DFT results

r2SCAN+rVV10 (on a learned potential's structures, which DFT didn't relax again where its forces were small, with any size correction from that potential's own relaxations) run on cubic Ag₂BeCl₄ (Fd3̄m), ion: Ag, by: vacancy, directions: 3 finished: 3D Ag vacancy migration barrier = 0.15 eV
r2SCAN+rVV10 (on a learned potential's structures, which DFT didn't relax again where its forces were small, with any size correction from that potential's own relaxations) run on Ag4BrCl3 (Pm-3m), ion: Ag, by: vacancy, directions: 3 finished: 3D Ag vacancy migration barrier = 0.26 eV